r²SCAN+rVV10 gives Ruddlesden-Popper Ca3Zr2O7 ((001) film at -2% biaxial strain, space group Cmc21) (remark: not checked against measurements) an O weight at the valence band maximum (VBM) of 0.95, a fraction of Zr character at the bottom of the conduction band of 0.77, a fraction of Ca character at the bottom of the conduction band of 0.15 and a fraction of O character at the bottom of the conduction band of 0.08.